Simulation summary

[r2SCAN+rVV10] ZrRuI6 (P31m), neutral Ru interstitial, 24-atom cell, from the pure elements: E_f = 2.49 eV
[r²SCAN] triclinic BaSrIrBiO6 (P1): near-Fermi-level density of states (DOS, window half-width ≈ 0.4 eV) = 0.320 states/eV per atom, spin polarization P close to the Fermi level = -83.74 %, G_VRH = 32.21 GPa, modulus of elasticity (Hill average) = 89.50 GPa, highest phonon frequency at q = 0 for the cell used in the calculation = 668.3 cm-1, maximum local spin moment = 0.961 Bohr magnetons
[AM05] trigonal Zr4V2C3N3 (P3m1): near-Fermi-level density of states (DOS, window half-width ≈ 0.4 eV) = 0.480 states/eV per atom, spin polarization P close to the Fermi level = 16.59 %, maximum local spin moment = 0.802 Bohr magnetons
[r2SCAN+rVV10] monoclinic MnIrCl6 (C2), freestanding sheet, 2 layers: cleavage energy = 0.24 J/m^2
[r²SCAN] monoclinic Cu2SiS3 (Cc): average volume per atom = 17.4 Å³/atom
[LDA] monoclinic Sn3GeSi2 (Cm), As atom occupying a Sn lattice site (As_Sn) (site 2 of 6), 1 in 18 (remark: doubtful: it includes the strain energy of another functional's geometry): substitution energy E_sub = 0.40 eV
[r²SCAN] InAl4As3Sb2 (C2): me* = 0.34 m_0
[DD-RSH-CAM] WO3 (Pm-3m), Ir substituting for W, 1 in 8 (remark: doubtful): theoretical max. energy gap near EF = 0.676 eV, total magnetization of the cell = 3 Bohr magnetons, maximum local spin moment = 1.319 Bohr magnetons; vs experimental value: undoped WO3 (phase not stated): band gap = 2.6 eV (direct)
[GGA-PBEsol] trigonal AlGeO3(11-20) surface (P-31m), 7.3 Å film: surface formation energy = 1.47 J/m^2
[HSEsol+SOC] tetragonal V2Ir3Al(110) surface (P4/mmm), 5.9 Å film: near-Fermi-level density of states (DOS, window half-width ≈ 0.2 eV) = 0.613 states/eV per atom
[SG4] monoclinic Sc4Te4Se(110) surface (C2/m), 11.3 Å film (remark: doubtful: it includes the strain energy of another functional's geometry): surface formation energy = 1.00 J/m^2
[GGA-PBEsol] tetragonal ordered In0.2Al0.8Sb (I-4m2), neutral missing Sb atom (v_Sb) (site 3 of 3), 30-atom cell, from the pure elements: E_f = 3.36 eV
[r2SCAN+D3(BJ)-ATM] tetragonal La4Al3O10 (I4/mmm), C atom occupying an O lattice site (C_O) (site 3 of 4), 5% C: near-Fermi-level density of states (DOS, window half-width ≈ 0.4 eV) = 0.019 states/eV per atom
[HSE06] Sc2Ir5B2Si (P4/mbm), neutral B vacancy, 40-atom cell, from the pure elements (remark: doubtful: it includes the strain energy of another functional's geometry): E_f = 0.70 eV
[PET-OMat-S (machine-learned potential)] cubic Pd3In (Pm-3m), Pb atom occupying a Pd lattice site (Pb_Pd), 1 in 24: substitution energy E_sub = 0.09 eV
[r²SCAN] monoclinic Ag2Zn2TeO6 (C2/m): formation energy = -1.05 eV/atom
[PBEsol+DMFT] Pb2FeNbO6 (Amm2), neutral O interstitial, 30-atom cell (remark: not the ground state): largest long-lived d-shell local moment in the paramagnetic state = 4.282 Bohr magnetons, largest unscreened (instantaneous) d-shell local moment = 4.370 Bohr magnetons
[MACE-MPA-0 (machine-learned potential)] Lu2Zr2O7 pyrochlore: bulk modulus B0 = 166 GPa
[r2SCAN+SOC] tetragonal SrZrPt2(110) surface (P4/mmm), 12.0 Å film (remark: doubtful: it includes the strain energy of another functional's geometry): surface formation energy = 0.95 J/m^2
[GGA-PBEsol] tetragonal Sc3Ru2Ga(101) surface (P4/mmm), 12.2 Å film: workfunction = 3.80 eV
[HISS] Pt3Se4Te2, neutral missing Se atom (v_Se) (site 1 of 4) in a sheet, 27-atom cell (remark: doubtful: this k-mesh is coarse for a metal): workfunction = 5.00 eV
[MACE-MPA-0 (machine-learned potential)] tetragonal Rh2InSn (I4/mmm) (remark: doubtful: it relaxed to a cell whose proportions differ from the given one's by over 8%; without LO-TO splitting): maximum zone-center phonon frequency (no LO-TO splitting) = 148 cm-1
[HSE06] tetragonal Sc5MnCu4(110) surface (P4/mmm), 6.7 Å film (remark: doubtful): magnetization M = 0.26 μ_B/atom
[rSCAN] rhombohedral YGaO3 (R-3c): formation energy = -2.96 eV/atom